DFT results

formula  case  method  remark  result
α-cristobalite SiO2(101) with 4.9 single silanols per nm²  reaction O-Hf(NEtMe)3* + O → O-Hf(NEtMe)2(NMeCHMe)* + OH (hydrogen abstraction by a radical; following O-H* + Hf(NEtMe)4 → O-Hf(NEtMe)3* + HNEtMe; the grafted Hf is bonded to one O and one OH of the surface), 1.63 nm² cell  r2SCAN+rVV10  not checked against measurements  reaction energy with both reactants and products at infinite separation -0.76 eV
Mo(110) (clean surface)  reaction SiPh(OMe)3 → SiPh(OMe)2* + OMe* (SiPh(OMe)3 = trimethoxy(phenyl)silane), slab cell with a surface area of 1.12 nm²  rev-vdW-DF2//r2SCAN+rVV10  not checked against measurements  adsorbed-product state energy with respect to the isolated reactants (with annealing of the surface) -4.56 eV
cyclo[CH2CH2CHCHCH](ad) → HCp(ad) + H(ad) on Al3Ta(110) (Al-terminated)  -  r2SCAN+rVV10//rev-vdW-DF2  not checked against measurements  energy of reaction with all species adsorbed separately 0.91 eV
bare C54-TiSi2(001) slab  reaction HfCl4 → HfCl4* (between the inhibitors) at a full inhibitor layer of bis(dimethylamino)dimethylsilane (bound by SiMe2(NMe2)2 → SiC4H12N* + C2H6N*; 1.3 per nm²), slab cell with a surface area of 1.57 nm²  rev-vdW-DF2//r2SCAN+rVV10  not checked against measurements; the slab has a lower form  energy of the adsorbed products relative to the separated reactants -2.57 eV
Ti(0001) with 0.8 F per nm² on its terrace  etch step *Ti + *F → TiF(g) (the Ti is an adatom, and takes F from the terrace), 1.19 nm² cell  rev-vdW-DF2//r2SCAN+rVV10  not checked against measurements; its electronic state is in doubt; r2SCAN+rVV10's magnetism here may be an artefact; the open-shell product is less sure  energy change of reaction through to fully separated products 4.79 eV; desorption energy (E_des) of the gas-phase product 4.50 eV
reaction SiH2CH3* → CH3* + SiH2* on Ru/Si-terminated CsCl-type RuSi(110)  -  r2SCAN+rVV10//rev-vdW-DF2  not checked against measurements  energy of reaction with all species adsorbed separately 1.11 eV
the reaction Al(N(CH3)2)F2* → AlF2* + N(CH3)2* on Al/Co-terminated CoAl(110)  -  optB88-vdW//rev-vdW-DF2  this method puts whole depositions too far uphill  energy of reaction with all species adsorbed separately 0.36 eV
the reaction MoNI3* → MoI3* + N* on Mo/N-terminated β-Mo2N(001)  -  r2SCAN+rVV10//rev-vdW-DF2  this method puts whole depositions too far uphill; the program warned about an electronic state  energy of reaction with all species adsorbed separately 0.62 eV